With SevenNet-0 (machine-learned potential), we obtain for rhombohedral InBiTe2 [R3m] a volume of 36.0 Å³ per atom. Calculations on cubic Ag3InTiSe4 [P-43m] with DFT (r2SCAN) yield a volume of 28.3 Å³ per atom. With DFT (r2SCAN), we obtain for rhombohedral CoNi4 [R-3m] a volume of 10.6 Å³ per atom. With HSEsol, we obtain for orthorhombic Hf2RePt [Cmmm] a volume of 17.4 Å³ per atom. Calculations on orthorhombic Si2CSn [Fmm2] with PET-OMat-S (machine-learned potential) yield a volume of 19.0 Å³ per atom. Calculations on orthorhombic Ca8Pd3Au3Zn2 [Fmm2] with DFT (r2SCAN) yield a volume of 24.8 Å³ per atom. Calculations on monoclinic Cs3K3H4F2 [C2] with hybrid DFT (HSE06) yield a volume of 26.4 Å³ per atom. With DFT (r2SCAN), we obtain for hexagonal MgRuAs [P-62m] a volume of 15.6 Å³ per atom. Calculations on TiNb2Ge2 [P4/mbm] with PET-MAD-S 1.6 (machine-learned potential) yield a volume of 16.4 Å³ per atom. With SevenNet-l3i5 (machine-learned potential), we obtain for trigonal La3O8 [P-31m] a volume of 18.6 Å³ per atom. With EAM (force field), we obtain for WCoNi2 [I4/mmm] a volume of 11.9 Å³ per atom. With BEEF-vdW, we obtain for rhombohedral RbMoBr6 [R-3m] a volume of 36.5 Å³ per atom.